DFT results

Task: estimate the r2SCAN+rVV10 result for a polar Pca2_1 Hf$_{0.5}$Zr$_{0.5}$O$_{2}$(111) slab between the (0001) faces of two ruthenium electrodes shorted together (film thickness 8 cation planes, ordered cation arrangement, misfit strain taken up by hcp Ru, sharp interfaces, no domain walls, P measured from cubic fluorite) (remark: the same calculation in HSE06 missed its lab check).
Answer: electron Schottky barrier height with polarization pointing away from the interface 1.83 eV, n-type SBH (polarization into the interface) 2.05 eV, hole Schottky barrier height with polarization pointing away from the interface 2.76 eV and Schottky barrier for holes Φ$_{Bp}$ (P toward the contact) 2.54 eV